monoclinic (P21/c) ZrO2 with Al on 12.5% of the cation sites and compensating vacancies on 3.12% of the O sites, with the dopants filling adjacent cation planes in turn, normal to the polar phase's c axis, stress-free, Zr28Al4O62 cell by r2SCAN+rVV10 (remark: the monoclinic phase is strongly distorted) -> effective coordination number of Al 4.8, d_mean(Al), bond length 1.868 angstrom, effective coordination number of Zr 6.4, d_mean(Zr), bond length 2.125 angstrom, effective coordination number of O 3.1, d_mean(O), bond length 2.084 angstrom